TiNbVN3 in Imm2 by TPSS -> total magnetic moment per atom 0.16 μB/atom
β-Fe2PO5 in I41/amd, under 10 GPa by PBEsol -> total magnetic moment per atom 0.00 μB/atom